Cr12 Ga2 Sn1 (I4/m)
functional: LDA
remark: doubtful: it includes the strain energy of another functional's geometry
formation energy: 0.07 eV/atom

In (10$\bar{1}$0) (P6$_{3}$/m), t$_{film}$ = 10.1 Å
functional: BLYP
density of states within about 0.2 eV of the Fermi level: 0.346 states/eV per atom

Sc3InGaN5 (Imm2), (010) surface, 9.0 Å film
functional: PBEsol
surface energy: 1.06 J/m2

NiAs-type AlAs, Zn$_{\mathrm{Al}}$, site fraction 1/18
functional: r2SCAN
substitution energy: 0.90 eV

Br6 Cs2 Mn1 (Fm$\bar{3}$m), Bi$_{\mathrm{Mn}}$, site fraction 1/4
functional: B1WC
theoretical widest gap near the Fermi level: 0.962 eV
theoretical gap between filled and empty levels: 0.759 eV
net spin moment of the cell: 10 μB
largest spin moment on one atom: 3.389 μB

Cu3 In1 Se4 Ti1 (P$\bar{4}$3m)
functional: WC
mean electron effective mass: 0.89 m_e

La1 O2 (100) (P$\bar{1}$), t$_{film}$ = 8.8 Å
functional: r2SCAN
density of states within about 0.2 eV of the Fermi level: 0.625 states/eV per atom

Ir1 Mg5 Pd4 (P4/mmm)
functional: r2SCAN
lattice constant a: 3.173 Å
lattice constant c: 15.36 Å